crystal	symmetry	case	functional	remark	result
tetragonal BaO3Ti	-	argon interstitial defect	HSE06 hybrid DFT	the perfect host is probably unstable at 0 K; the guest may have taken a host atom's site; this charge state isn't settled	nearest-neighbour Ar–O distance, charge state +3 2.37 angstrom
La/P-codoped Hf0.5Zr0.5O2 in the antipolar Pbca phase, 6.25 cation% La and 6.25 cation% P	-	stress-free, one quasi-random Hf14Zr14La2P2O64 cell	DFT-LDA	not checked against measurements; the polar phase is strongly distorted; a more distorted form of the stress-free polar phase is lower	ΔE relative to the polar Pca2_1 phase -10.5 meV per formula unit
adsorbed CHCHCHC → adsorbed CHCHCC + adsorbed H on η2-CuAl(001) with Al/Cu termination, lattice axes labelled so that b < c < a	-	-	harmonic transition-state theory on rev-vdW-DF2	this method missed its lab check on barriers	200 °C forward rate constant, log10(k/s⁻¹) -3.8; 300 °C forward rate constant, log10(k/s⁻¹) -0.9; 400 °C forward rate constant, log10(k/s⁻¹) 1.1; base-10 logarithm of the per-site reverse rate constant in s⁻¹ at 300 °C and unit coverages 3.4
the reaction Mo(C6H6)2* → Mo(cyclo[CCHCHCHCHCH])(C6H6)* + H* on Mo(321) precovered with 10.8 H per nm²	-	1.67 nm² cell	harmonic transition-state theory on RPBE//rev-vdW-DF2	an adsorbate's ring lies on the surface, and has nearly left its metal; may be too fast, as any rise to the separated fragments isn't counted	200 °C forward rate constant, log10(k/s⁻¹) 6.0; 300 °C forward rate constant, log10(k/s⁻¹) 7.2; 400 °C forward rate constant, log10(k/s⁻¹) 8.0
4H-CSi	-	complex of a fluorine substitutional on carbon and a vanadium substitutional on silicon, 4H polytype, charge +3, spin 1/2, on the quasi-cubic site of C and the quasi-cubic site of Si, about C1 symmetry, nucleus: Si with 4 C at 1.85 to 1.94 Å and 1 V at 2.62 Å, 2.62 Å from the atom with the most spin	HSE06 hybrid DFT	the isotropic part lacks core polarization	weakest principal silicon-29 hyperfine coupling -31.5 MHz; ²⁹Si principal hyperfine coupling constant (intermediate in magnitude) -32.4 MHz; ²⁹Si HF tensor principal value Aii (largest in magnitude) -35.4 MHz
one N atom on free-standing monolayer 1H-WS2 with two S vacancies, one in each face and as close as they can be	-	at the transition state for passing through	HSE06-D3(BJ) on r²SCAN+rVV10 geometries	bonds of the sheet break open	M_tot (spin) 1 Bohr magnetons; calculated band gap at Γ for a periodic sheet of 79 atoms 0.81 eV
CH3CH(CH3)O on Pt(111)	-	-	rev-vdW-DF2	-	shortest O-Pt distance (adsorbate O, surface Pt) 2.18 angstrom; internal C-C bond length of the adsorbate 1.52 angstrom; C–O bond length in the adsorbate 1.47 angstrom
unmodified tantalum (110)	-	ordered monolayer of the carboxylic acid C13H10O2 (R-COOH → RCOO* + ½ H2, R = biphenyl-4-yl), 3.72 molecules per nm², 2 per cell	optB88-vdW on rev-vdW-DF2 geometries	not checked against measurements; noisy by about 0.05 eV	surface work function prior to functionalisation 4.99 eV
MgO	-	complex of an aluminum substitutional on magnesium and the magnesium vacancy, charge 0, spin 1/2, about Cs symmetry, nucleus: O with 6 Mg at 2.08 to 2.16 Å, 2.92 Å from the atom with the most spin, mean of 2 alike	r²SCAN on HSE06 geometries	HSE06, which gave the structure, may spread the hole too far; its structure isn't quite that of the measured centre; in a test radical the isotropic part was over 25% off the all-electron value	¹⁷O isotropic hyperfine coupling constant -3.95 MHz; axial component of the ¹⁷O hyperfine tensor, (A∥ − A_iso)/2 -6.03 MHz
the gas-phase abstraction Ti(CH3)Cl3 + H → Ti(CH2)Cl3 + H2	-	-	transition-state theory with Eckart tunneling on r²SCAN-D4//ωB97X-D3(BJ)	not checked against measurements	base-10 logarithm of the limiting high-pressure rate constant k∞ in cm³ molecule⁻¹ s⁻¹ at 100 °C -10.6; base-10 logarithm of the limiting high-pressure rate constant k∞ in cm³ molecule⁻¹ s⁻¹ at 200 °C -10.6; base-10 logarithm of the limiting high-pressure rate constant k∞ in cm³ molecule⁻¹ s⁻¹ at 300 °C -10.5; base-10 logarithm of the limiting high-pressure rate constant k∞ in cm³ molecule⁻¹ s⁻¹ at 400 °C -10.4
β-Ga2O3	-	complex of a calcium substitutional on gallium and a chlorine substitutional on oxygen, charge +2, spin 1, on the Ga site with 4 O at a mean 1.84 Å and the O site with 3 Ga at a mean 1.91 Å, about C1 symmetry, nucleus: Ga with 6 O at 1.88 to 2.07 Å, 3.89 Å from the atom with the most spin	HSE06 hybrid DFT	the isotropic part lacks core polarization	isotropic hyperfine parameter a(⁶⁹Ga) -50.4 MHz; b(⁶⁹Ga) (axial hf term, A∥ = a + 2b) -1.08 MHz
amorphous SiO2 with 4.1 OH per nm²	-	Si atom (in a molecule with no bond to the surface; bonded to F and 3 C) of intact adsorbed SiMe3F, coverage 0.69 per nm²	PBEsol ΔSCF on r²SCAN+rVV10 geometries	not checked against measurements; one small patch, and a learned potential made the glass; the surface is metastable, as it has a lower form	core-level Si 2p3/2 binding-energy shift (relative to Si bonded to F and 3 C in gaseous SiMe3F) -0.52 eV
Pca21 Hf0.5Zr0.5O2(001) capacitor with LaO-terminated LaNiO3(001) electrodes under short-circuit boundary conditions	-	8 cation planes thick, ordered alloy, cubic perovskite LaNiO3 strained to fit the film, abrupt single-domain model, polarization counted from cubic fluorite	self-consistent HSE06 on r²SCAN+rVV10 geometries	the same calculation in HSE06 missed its lab check; the electrode is strained by up to 6.2%; an electrode reconstructed; a hybrid is unreliable in the metal	EC − EF at the interface that the polarisation points away from 3.28 eV; electron barrier height for polarization directed toward the interface 2.51 eV; p-type SBH (polarization away from the interface) 2.45 eV; Schottky barrier for holes ΦBp (P toward the contact) 3.22 eV
amorphous In-Ga oxide (In:Ga = 3:1)	-	O atom (bonded to 2 In and 1 Ga at 1.78 to 2.18 Å), defect-free, quenched sample 6	r²SCAN with semicore states	such values missed their lab check; a learned potential made the glass	¹⁷O NMR quadrupolar coupling parameter C_Q 5.91 MHz
wurtzite AlN(0001) capacitor with shorted IrAl(110) electrodes	-	8 cation planes thick, CsCl-type IrAl strained to fit the film, abrupt single-domain model, polarized from bottom to top, with one N vacancy in the outermost layer at the bottom interface, one per 83 Å², neutral cell	LDA on r²SCAN+rVV10 geometries	not checked against measurements; the electrode is strained by up to 5.8%; an electrode reconstructed	uncorrected vacancy formation energy referenced to N2 at 0 K 2.32 eV
amorphous In-Ga-Zn oxide (In:Ga:Zn = 5:1:3)	-	O atom (bonded to 3 In; 3.35 Å from the defect) at interstitial H (charge +1; as a hydroxyl; nearest metals Zn at 2.4 Å, Zn at 2.5 Å, Zn at 2.5 Å, In at 2.6 Å and In at 2.7 Å)	LAK on r²SCAN geometries	such values missed their lab check; a learned potential made the glass; the structure isn't a minimum in HSE06; includes a lasting rearrangement of the glass	¹⁷O NMR quadrupolar coupling parameter C_Q 5.16 MHz
a-InGaZnO4 surface at a coverage of 6.9 OH/nm²	-	band of the umbrella of CH3 bonded to N (mixed with the antisymmetric deformation of CH3 bonded to Si; 2 modes per cell) at the reacting site before the step O-H* + O-SiMe2(NMe2)* → (O)2SiMe2* + HNMe2 (earlier: SiMe2(NMe2)2 binds at O-H and loses NMe2 as HNMe2), 1.2 nm² cell	r²SCAN+rVV10	such values missed their lab check in r2SCAN+rVV10; one small patch, and a learned potential made the glass	harmonic wavenumber of the lowest mode in the band 1423 1/cm; highest harmonic normal-mode frequency within the band 1450 1/cm
gaseous SeCl(OSiMe3)⁺	-	doublet, cation of: chloro(trimethylsiloxo)selenium	ωB97X-D3(BJ)	-	Se Hirshfeld charge 0.65 e; Cl Hirshfeld charge 0.10 e; Hirshfeld charge on the trimethylsiloxide ligand 0.25 e; Se Hirshfeld spin population 0.64; Cl Hirshfeld spin population 0.12; Hirshfeld (stockholder) spin population on the Me3SiO ligand 0.24
MoSi2	I4/mmm	molybdenum vacancy	r2SCAN meta-GGA	-	ΔV_rel, 300-site supercell -3.2 Å3
amorphous In-Ga-O with In:Ga = 1:2	-	O atom (bonded to 1 In and 2 Ga; 2.26 Å from the defect) at interstitial H (charge -1; as a hydroxyl; nearest metals Ga at 2.4 Å, In at 2.8 Å, Ga at 2.9 Å, Ga at 3.1 Å and Ga at 3.4 Å)	HSE06 on r²SCAN geometries	such values missed their lab check; a learned potential made the glass; metals trap two of the electrons, and in HSE06 such forms are almost never as stable as charge +1	¹⁷O NMR quadrupolar coupling parameter C_Q 5.44 MHz
SnF3-OSi(OH)3 + HF2⁻ reaction in water (Sn–O bond breaking, Sn silicate cluster model)	-	3 further explicit waters, etchant at 1 mol/L, a path on which the metal first binds the new group	PBE0-D3(BJ)/SMD//B3LYP-D4	this method missed its lab check; the metal has fewer neighbors than in many solids, so may react far more easily than its film; the metal may hold too few waters; ωB97M-V's barriers on metals are below measured ones; forms with a further bridge, which can be much lower, were left out	activation free energy at 25 °C (largest rise from the reactants or any earlier minimum) 61.6 kJ/mol; log₁₀(k_TST/s⁻¹) per bond (25 °C, [etchant] = 1 M) 2.0
HfO4Zr	Pc	chromium substitutional on hafnium, polar orthorhombic phase, Hf and Zr in alternate (001) planes, charge -1, spin 3/2, about C1 symmetry, nucleus: O with 1 Cr at 2.05 Å, 1 Zr at 2.12 Å and 1 Hf at 2.13 Å, 2.05 Å from the atom with the most spin	HSE06 hybrid DFT	-	¹⁷O principal hyperfine coupling constant (smallest in magnitude) 1.35 MHz; principal component of A(¹⁷O) with the second-largest magnitude 2.42 MHz; ¹⁷O HFC principal value Aii (greatest in magnitude) 5.88 MHz; core spin-polarisation contribution to A_iso(¹⁷O) -0.14 MHz
prereaction complex for the ligand exchange MoO2F2(g) + SiH(CH3)3(g) → MoH(O)2F(g) + SiF(CH3)3(g)	-	singlet	r²SCAN-D4//ωB97X-D3(BJ)	not checked against measurements	H − H(separated reactants) at 298 K -21.1 kJ/mol
reaction Mo(CH3NCH2)(N(CH3)2)3* → Mo(N(CH3)2)3* + CH3NCH2* on Si-terminated Mo5Si3(110)	-	-	rev-vdW-DF2	this method puts whole depositions too far uphill	energy change of the surface reaction, each species adsorbed on its own -1.43 eV
monoclinic ZrO2	P21/c	Ca on Zr's site next to interstitial H, charge 0, spin 1/2, about C1 symmetry, nucleus: Zr with 7 O at 2.05 to 2.32 Å, 2.14 Å from the atom with the most spin	HSE06 hybrid DFT	this charge is never the stable one; the isotropic part is numerically unsure by about 3 MHz; the isotropic part lacks core polarization	A(⁹¹Zr) principal value (smallest in magnitude) 9.36 MHz; intermediate-magnitude principal value of the ⁹¹Zr hyperfine tensor 9.93 MHz; A(⁹¹Zr) principal value (largest in magnitude) 11.1 MHz
additional germanium atom in an amorphous Si-rich SiN:H matrix with 13 atomic percent hydrogen	-	charge +2, Fermi level at mid-gap, mean over cells' lowest sites	DD-PBE0 on r²SCAN geometries	not checked against measurements; the glass is a bond-switching model	solution energy (atomic Ge reference) -0.33 eV
rutile GeO2	P42/mnm	complex of an aluminum substitutional on germanium and an aluminum substitutional on germanium, in its lowest form at each charge	HSEsol	the pair may not be bound; not checked against measurements	lowest of the three principal elastic dipole components, charge -2, Fermi level pinned to the VBM (positive = lattice dilation) -0.8 eV; middle of the three eigenvalues of the elastic dipole P, charge state q = -2, Fermi level pinned at the VBM, P > 0 for expansion 1.5 eV; largest eigenvalue of the defect force-dipole tensor at charge -2, with the Fermi level at the valence band edge (positive when the defect expands the lattice) 1.7 eV
vitreous CaMgSi2O6	-	one triplet O2 molecule, at one cell's bottleneck, in a ring of 2 Ca, 1 Mg, 4 Si and 7 O atoms, centred 2.2 Å from the nearest atom of the undisturbed glass, closest contact O to O 2.40 Å	PBE0-D3(BJ) on r²SCAN+rVV10 geometries	not checked against measurements; a learned potential made the glass; bonds of the glass change; the search can miss sites where the gas takes an electron or reacts	overall permeation barrier along the optimal minimum-energy path (MEP) through the glass, referenced to the isolated gas species 1.55 eV; migration energy Em (deepest site to the peak of the lowest-barrier path across the glass) 1.71 eV
amorphous mixed oxide of indium, gallium and zinc in the atomic proportions 1:1:2	-	O atom (bonded to 1 Ga and 2 Zn; 2.92 Å from the defect) at an O vacancy (charge +2; the missing O was bonded to 1 Ga and 2 Zn; nearest metals Zn at 2.4 Å, Zn at 2.5 Å, Ga at 3.0 Å, Zn at 3.1 Å and Ga at 3.3 Å)	r2SCAN meta-GGA	not checked against measurements; a learned potential made the glass; without the cell's charged background, about 0.2 eV higher per unit of positive charge; with the core hole its sign may differ	initial-state O 1s core-level shift (CLS) from the mean O binding energy in the defect-free film -0.03 eV; initial-state O 1s core-level binding energy shift relative to the same atom in the defect-free structure 0.27 eV
bilayer of BiTeBr (Te-Bi-Br from the bottom) in AbC AcB stacking	-	sites lettered from the bottom, anions in capitals	rev-vdW-DF2	not checked against measurements	VB edge position relative to E_vac on the upper side -6.681 eV
3R-MoS2	R3m	Gd on Mo's site	r²SCAN+rVV10 with HSE06 band edges + a hydrogenic model with r²SCAN's band mass	the carriers may be the host's own; this method missed its lab check; 4f levels left out	E(−/0) - E_VBM 0.08 eV; E_CBM - E(−/0) 1.34 eV
the aqueous cleavage of the Si-N bond of SiF3-N(SiH3)2 (a cluster model of silicon nitride) by HF2⁻	-	6 further explicit waters, etchant at 1 mol/L, associative path	ωB97M-V/SMD//B3LYP-D4	this method missed its lab check; no saddle was found, so a constrained structure stands in for it	activation free energy from the separated reactants to the first transition state (Si–F bond formation) at 25 °C 38.2 kJ/mol